Computed values

With r2SCAN, we obtain for wz-GaN with a cation-site In concentration of 16.7% ((0001) film at +1% biaxial strain, one quasi-random Ga40In8N48 cell) (remark: not checked against measurements) a basal-plane static dielectric constant at fixed strain of 10.51 and a static dielectric constant along c at fixed strain of 11.45.